Calculations on Ba2SnPbO6 (C2/m) (-2% uniaxial strain along [100]) with PBEsol+D3(BJ) yield a V/N of 15 Å3/atom.
Calculations on Al₃Nb₂Ru (#166) with PET-OMAD-S (machine-learned potential) yield a softest optical mode frequency at q = 0 (negative if unstable) of 81.17 1/cm.
With vdW-DF3-opt1, we obtain for BePbSb₂ (#122) a density of states within about 0.4 eV of the Fermi energy of 0.182 states/eV per atom.
Calculations on Cd₆S₃Se₂Te (#156) with r2SCAN+rVV10 yield an electron band mass of 0.11 m_e.
With GGA-PBEsol, we obtain for NbO₄Sb (#36) (biaxially strained by +0.8% in the (001) plane) a softest optical mode frequency at q = 0 (negative if unstable) of 46.78 1/cm.
Calculations on bismuth selenochloride (BiSeCl) (#59) with r2SCAN+D3(BJ) yield a V/N of 30 Å3/atom.
Calculations on AgAlSe₄Si (#82) with PBEsol+D3(BJ) yield an electron band mass of 0.19 m_e.
With BEEF-vdW, we obtain for Al₂C₃Ta (#164) (biaxially strained by +2% in the (10-10) plane) a softest optical mode frequency at q = 0 (negative if unstable) of -48.11 1/cm.
With HSE12s, we obtain for V₃Zn (#65) a K_0 of 175 GPa.
With GGA-PBEsol, we obtain for PdPtZnZr (#216) (remark: without LO-TO splitting) a maximum zone-center phonon frequency (no LO-TO splitting) of 190 1/cm.
Calculations on HfI₂Se₂ (#12) with r2SCAN+D3(BJ) (remark: without LO-TO splitting) yield a maximum zone-center phonon frequency (no LO-TO splitting) of 317 1/cm.
With evGW0@PBEsol, we obtain for Cd₂CsP₂Rb (#99) (in the CsRbCd₂As₂ lattice) a theoretical E_g (direct) of 0.985 eV.
Calculations on Se₃Ti₂ (#167) with HSE yield a V/N of 21 Å3/atom.
With MS2, we obtain for SrLaPSe (R3m) (-0.8% biaxial strain in the (0001) plane) an elastic strain energy of 1.324 meV per atom and an avg. in-plane stress (+ = tension) of -0.881 GPa.
With GGA-PBEsol, we obtain for cesium hexafluoroosmate(V) (CsOsF₆) (#166) (in the FrOsF₆ lattice) (remark: without LO-TO splitting) a maximum zone-center phonon frequency (no LO-TO splitting) of 661 1/cm.
Calculations on Bi₂LaPt (#129) with SevenNet-l3i5 (machine-learned potential) yield a V/N of 28 Å3/atom.